DFT results

PBEsol run on Al2NP [P3m1], (11-20) facet, 5.2-Å-thick slab finished: surface formation energy = 0.80 J m⁻²
PET-OMat-S (machine-learned potential) run on AlSb [F-43m], (110) surface, 4.4 Å film finished: surface formation energy = 0.46 J m⁻²